Computed values

When MoIrGeSi in P4mm, no. 99 is calculated with HSE06, the volume is 13.8 Å³/atom.

We ran r2SCAN on BaCaCdTe3 in Cmcm, no. 63 and found that its static dielectric constant is 13.8.

We ran HSE06 on Ru4CuAl5 in P-6m2, no. 187 and found that its formation energy is -0.54 eV/atom.

When MgYZn2Al in I-4m2, no. 119 is calculated with r²SCAN+SOC, the formation energy is -0.36 eV/atom.